{"formula": "CuTiZr2(110)", "sg": "P4/mmm, No. 123", "case": "6.5 Å thick film", "xc": "PBEsol", "work function [eV]": 3.9}
{"formula": "AlMoO8Sr4", "sg": "Cmmm, No. 65", "case": "neutral missing O atom (v_{O}) (next to 1 Mo), simulation box of 28 atoms", "xc": "r2SCAN", "largest shift of a host atom [Å]": 0.091}
{"formula": "Ba8GaFe3Se4", "sg": "Cm", "xc": "r2SCAN", "energy of formation [eV per atom]": -1.0}
{"formula": "B4Ta3", "sg": "Immm, No. 71", "case": "In substituting for Ta (In_{Ta}) (7-fold site), site fraction 1/15", "xc": "r2SCAN", "lattice constant a [Å]": 3.119, "lattice constant b [Å]": 3.312, "lattice constant c [Å]": 14.09, "mean distance from the doped site to its 7 nearest neighbours [Å]": 2.504, "change in volume per atom [%]": 0.937}